First-principles data

the aqueous cleavage of the Si-N bond of Si(OSiH3)(NH2)2-NHSiH3 (a cluster model of silicon oxynitride) by HF with H3O⁺, 3 further explicit waters, etchant at 1 mol/L, its parts already together, an alternative to the lowest path found, associative path / r2SCAN-D4/SMD//B3LYP-D4 (remark: this method missed its lab check; ωB97M-V's Si-N barriers are far below those from measured etch rates) / Gibbs energy barrier at 25 °C (largest rise from the reactants or any minimum reached first) 23.8 kJ/mol